| crystal | space group | functional | result |
|---|---|---|---|
| monoclinic Al3Ga3NP5 | Cm, #8 | MACE-MPA-0+D3(BJ) (machine-learned potential) | formation energy from the elements -0.46 eV atom⁻¹ |
| orthorhombic B3P2As | Imm2, #44 | PET-OMat-S+D3(BJ) (machine-learned potential) | frequency of the lowest Γ-point optical mode (negative values denote imaginary frequencies) 221.0 1/cm |